Calculated properties

K₂HfTeO₆ (#225) (ε_[001] = +1.2%, uniaxial) was studied in B3PW91, where its calculated energy band gap equals 4.4 eV.